{"formula": "Ge dangling bond bonded to two Si atoms and one Ge atom near the interface between SiO2 and fully relaxed Si0.75Ge0.25(001)", "case": "0.9 Å into the Si0.75Ge0.25 from interface 1, total charge 0, reaction: Ge• + HF → Ge-F + H", "xc": "RPBE + transition-state theory with a kT/h prefactor", "remark": "one path at one site in one model; the released atom ends up bonded, not free; not checked against measurements", "log₁₀ of the forward reaction rate (s⁻¹) including zero-point energy at 125 °C": -0.2, "log₁₀ of the forward reaction rate (s⁻¹) including zero-point energy at 400 °C": 5.4}
{"formula": "Si dangling-bond defect of the Si_2O≡Si type near the interface of HfO2 on Si(001)", "case": "0.6 Å into the Si from interface 2, the lower (001) face of Si against HfO2, total charge 0, reaction: among the atoms of Si-F + H2O, a step that breaks Si-F, Hf-O, O-Hf, Hf-O and O-H and forms Si-O, O-Hf, O-H, Hf-F and Hf-O", "xc": "RPBE + transition-state theory with a kT/h prefactor", "remark": "one path at one site in one model; a more direct path may be much lower; an end point may not be fully relaxed; not checked against measurements", "log₁₀ of the forward reaction rate (s⁻¹) including zero-point energy at 125 °C": -10.0, "log₁₀ of the forward reaction rate (s⁻¹) including zero-point energy at 400 °C": -0.4}
{"formula": "SiO2/Si0.5Ge0.5(001) strained to Si", "case": "Si dangling bond (backed by two Si and one Ge, a centre of the Pb family) near the interface, 0.9 Å into the Si0.5Ge0.5 from interface 1, total charge 0, reaction: Si-H → bare Si + H on a nearby anion", "xc": "HISS + transition-state theory with a kT/h prefactor", "remark": "one path at one site in one model; the same calculation in HSE06 missed its lab check", "log₁₀ of the forward reaction rate (s⁻¹) including zero-point energy at 125 °C": -15.7, "log₁₀ of the forward reaction rate (s⁻¹) including zero-point energy at 400 °C": -3.8}
{"formula": "non-defective O atom near the interface of amorphous Al2O3 on SnO(001)", "case": "1.5 Å into the amorphous Al2O3 from interface 2, total charge +1, reaction: O-H → H on another O, sought towards the channel's middle", "xc": "HISS + transition-state theory with a kT/h prefactor", "remark": "one path at one site in one model; not checked against measurements", "log₁₀ of the forward reaction rate (s⁻¹) including zero-point energy at 125 °C": -7.8, "log₁₀ of the forward reaction rate (s⁻¹) including zero-point energy at 400 °C": 0.9, "log10(k_rev/s⁻¹) with zero-point energy correction at 125 °C": -10.1, "log10(k_rev/s⁻¹) with zero-point energy correction at 400 °C": -0.5}
{"formula": "As dangling bond on an As–As pair whose other back-bonds go to two Ga, near the Al2O3/As-terminated GaAs(001) interface", "case": "1.2 Å into the GaAs from interface 1, the upper As-terminated (001) face of GaAs against Al2O3, total charge 0, reaction: As-H → bare As + H in a nearby bond", "xc": "r2SCAN + transition-state theory with a kT/h prefactor", "remark": "one path at one site in one model; not checked against measurements", "log₁₀ of the forward reaction rate (s⁻¹) including zero-point energy at 125 °C": 0.7, "log₁₀ of the forward reaction rate (s⁻¹) including zero-point energy at 400 °C": 5.9}
{"formula": "threefold-coordinated Si atom with one dangling bond and three Si neighbours, near the interface between HfSiO4 and Si(001)", "case": "0.5 Å into the Si from interface 2, the lower (001) face of Si against HfSiO4, total charge 0, reaction: Si-Cl + H2O → Si-OH + HCl", "xc": "HSE06 + transition-state theory with a kT/h prefactor", "remark": "one path at one site in one model; more than one step, with one saddle converged; not checked against measurements", "log₁₀ of the forward reaction rate (s⁻¹) including zero-point energy at 125 °C": -3.1, "log₁₀ of the forward reaction rate (s⁻¹) including zero-point energy at 400 °C": 3.7}
{"formula": "threefold-coordinated Ge atom with one dangling bond and three Ge neighbours, near the interface between GeO2 and Ge(111)", "case": "0.9 Å into the Ge from interface 2, total charge 0, reaction: Ge• + H2 → Ge-H + H", "xc": "r2SCAN + transition-state theory with a kT/h prefactor", "remark": "one path at one site in one model; the released atom ends up bonded, not free; not checked against measurements", "log₁₀ of the forward reaction rate (s⁻¹) including zero-point energy at 125 °C": -2.8, "log₁₀ of the forward reaction rate (s⁻¹) including zero-point energy at 400 °C": 3.8, "log10(k_rev/s⁻¹) with zero-point energy correction at 125 °C": 5.6, "log10(k_rev/s⁻¹) with zero-point energy correction at 400 °C": 8.8}
{"formula": "a regular Si-N bond near the interface of nitrided SiO2 on the polar faces of 4H-SiC", "case": "1.6 Å into the amorphous SiO2 from interface 1, the Si face, (0001), of 4H-SiC against nitrided SiO2, total charge 0, reaction: Si-N + H2 → Si-H + H-N", "xc": "r2SCAN+rVV10 + transition-state theory with a kT/h prefactor", "remark": "one path at one site in one model; may include a change elsewhere in the stack; not checked against measurements", "log₁₀ of the forward reaction rate (s⁻¹) including zero-point energy at 125 °C": -16.1, "log₁₀ of the forward reaction rate (s⁻¹) including zero-point energy at 400 °C": -4.0, "log10(k_rev/s⁻¹) with zero-point energy correction at 125 °C": -1.8, "log10(k_rev/s⁻¹) with zero-point energy correction at 400 °C": 4.5}
{"formula": "near-interface Si dangling bond with two O and one Si back-bonds at SiO2 on Si(110)", "case": "1.4 Å into the amorphous SiO2 from interface 1, total charge 0, reaction: Si-H + HCl → Si-Cl + H2", "xc": "r2SCAN + transition-state theory with a kT/h prefactor", "remark": "one path at one site in one model; not checked against measurements", "log₁₀ of the forward reaction rate (s⁻¹) including zero-point energy at 125 °C": -2.3, "log₁₀ of the forward reaction rate (s⁻¹) including zero-point energy at 400 °C": 4.1}
{"formula": "Ge dangling bond bonded to two Si atoms and one Ge atom near the interface between SiO2 and fully relaxed Si0.25Ge0.75(001)", "case": "0.9 Å into the Si0.25Ge0.75 from interface 1, total charge 0, reaction: Ge• + HF → Ge-F + H", "xc": "LC-ωPBE + transition-state theory with a kT/h prefactor", "remark": "one path at one site in one model; the released atom ends up bonded, not free; an end point may not be fully relaxed; not checked against measurements", "log₁₀ of the forward reaction rate (s⁻¹) including zero-point energy at 125 °C": -5.0, "log₁₀ of the forward reaction rate (s⁻¹) including zero-point energy at 400 °C": 2.6}
{"formula": "an O vacancy near the interface of amorphous SiO2 on β-Ga2O3(-201)", "case": "5.1 Å into the amorphous SiO2 from interface 1, total charge 0, reaction: Si-Si + HF → Si-F + H-Si", "xc": "HISS + transition-state theory with a kT/h prefactor", "remark": "one path at one site in one model; an end point may not be fully relaxed; not checked against measurements", "log₁₀ of the forward reaction rate (s⁻¹) including zero-point energy at 125 °C": -5.2, "log₁₀ of the forward reaction rate (s⁻¹) including zero-point energy at 400 °C": 2.4, "log10(k_rev/s⁻¹) with zero-point energy correction at 125 °C": -27.3, "log10(k_rev/s⁻¹) with zero-point energy correction at 400 °C": -10.6}
{"formula": "regular Si-O bond near the a-HfO2/a-SiO2 interface", "case": "1.3 Å into the amorphous SiO2 from interface 1, total charge 0, reaction: among the atoms of Si-O + NH3, a step that breaks Hf-O, Hf-O, Si-O, Si-N and N-H and forms Si-N and O-H", "xc": "r2SCAN + transition-state theory with a kT/h prefactor", "remark": "one path at one site in one model; a more direct path may be much lower; may include a change elsewhere in the stack; not checked against measurements", "log₁₀ of the forward reaction rate (s⁻¹) including zero-point energy at 125 °C": -4.3, "log₁₀ of the forward reaction rate (s⁻¹) including zero-point energy at 400 °C": 3.0, "log10(k_rev/s⁻¹) with zero-point energy correction at 125 °C": 1.2, "log10(k_rev/s⁻¹) with zero-point energy correction at 400 °C": 6.2}